Simulation summary

r²SCAN+SOC run on Ti2SnN (titanium tin nitride) (P63/mmc) finished: density of states within about 0.4 eV of the Fermi level = 0.632 states/eV per atom
PBEsol+D3(BJ) run on Al2AsSb (Cm), point defect Te_Sb (site 2 of 3), 1-in-8 replacement (remark: doubtful) finished: density of states within about 0.4 eV of the Fermi level = 0.301 states/eV per atom